m-hafnium dioxide, Ti-vacancy pair (TiHf–VO), charge -1, spin 1/2, on the O site with 3 Hf at a mean 2.08 Å, about C1 symmetry, nucleus: Hf with 6 O at 2.03 to 2.27 Å, 3.31 Å from the atom with the most spin by DD-PBE0 on HSE06 geometries (remark: hardly checked against measurements for such a metal; the isotropic part lacks core polarization) -> Hf-177 isotropic HFCC -36.1 MHz, ¹⁷⁷Hf anisotropic hyperfine parameter b (A∥ = a + 2b) -1.73 MHz